Computed values

Formula, Symmetry, Functional, Result
Sr2PtAu, P21/m, r2SCAN meta-GGA, interband part of Im ε(ω) at a photon energy of 3 eV 12; interband part of Im ε(ω) at a photon energy of 5 eV 4.2
Sc2CoPdC, P4/mmm, r2SCAN meta-GGA, largest magnetic moment from the spin density integrated over an atomic sphere 1.02 μB
Y2Pt4ZnGe3, P-4m2, r2SCAN meta-GGA, average net Bader charge per Y atom 1.85 e; average net Bader charge per Pt atom -1.21 e; average net Bader charge per Zn atom 0.37 e; average net Bader charge per Ge atom 0.26 e
Mn2SnF6, P-31m, r²SCAN+U shifted to the HSE06 gap, long-wavelength refractive index 1.65; high-frequency relative permittivity 2.73; 589 nm refractive index 1.68; birefringence in the long-wavelength limit 0.007; birefringence (λ = 589 nm) 0.005; V-number 29
CaPdZn2Ge, Imm2, r2SCAN meta-GGA, 4p orbital population per Ge atom (occupied states) 3.8; barycentre of the filled part of the Ge 4p band referenced to the Fermi energy -2.82 eV
SrSn3Br8, R-3m, r²SCAN+rVV10, 5s orbital population per Sn atom (occupied states) 2.0; Sn 5s-band center vs. VBM (occupied states) -4.99 eV; 5p orbital population per Sn atom (occupied states) 1.4; 4p orbital population per Br atom (occupied states) 5.4; Br 4p-band center vs. VBM (occupied states) -2.35 eV
Sr5Cd4In, P4/mmm, r2SCAN meta-GGA, "ħω_p (intraband, unscreened) 4.72 eV; lowest unscreened intraband plasma energy over electric-field directions 4.33 eV; energy of the lowest plasmon mode 8.68 eV; −Re(ε)/Im(ε) at a wavelength of 633 nm 0.48; solar absorptivity of the opaque material 33 %; VLT (10 nm film) 38 %"
TaSeS, R3m, r²SCAN+rVV10, shear modulus of elasticity 29.7 GPa; elastic modulus (E) 74.3 GPa; Poisson ratio (ν) 0.25; density 7.68 g/cm³; bulk modulus (K) 37.5 GPa; elastic anisotropy index Aᵁ 5.7
GaAlTeS, P3m1, r²SCAN+rVV10, bulk modulus K 29 GPa
AuSc6O12, R-3, r2SCAN meta-GGA, DOS at EF with SOC 0.40 per eV per atom
Ba2AcPuO6, P21/c, r²SCAN+U, EFG tensor eigenvalue Vzz for Ba -8.93 ×10²¹ V/m²; EFG asymmetry parameter η at the Ba site 0.17; Ba quadrupolar coupling constant CQ (absolute value) 51.0 MHz; highest NQR transition frequency for Ba 25.6 MHz; EFG tensor eigenvalue Vzz for Ac 9.72 ×10²¹ V/m²; EFG asymmetry parameter η at the Ac site 0.27
Ba5Sr2In5, R-3m, r2SCAN meta-GGA, interband part of Im ε(ω) at a photon energy of 0.5 eV 79; interband part of Im ε(ω) at a photon energy of 0.75 eV 43; interband part of Im ε(ω) at a photon energy of 1 eV 32; interband part of Im ε(ω) at a photon energy of 1.25 eV 29; interband part of Im ε(ω) at a photon energy of 1.5 eV 18; interband part of Im ε(ω) at a photon energy of 2 eV 10